| Compound | Space group | Case | Method | Remark | Result |
|---|---|---|---|---|---|
| Si2CN4 | #41 | Ti at the C position (TiC) | G0W0@r2SCAN + r2SCAN relaxation energies | less sure for a partly filled d or f shell; a charge may not be stable; the carriers may be the host's own; the host's gap may be too narrow; not converged with the cell's size; not checked against measurements | (+2/+1) double donor level above the valence band 0.45 eV |
| argutite (GeO2) | - | Pd at the Ge position (PdGe) | r2SCAN with HSE06 band edges | less sure for a partly filled d or f shell; the host's gap may be too narrow | (0/−1) acceptor level above the valence band 3.27 eV; (0/−1) acceptor level below the conduction band 0.48 eV |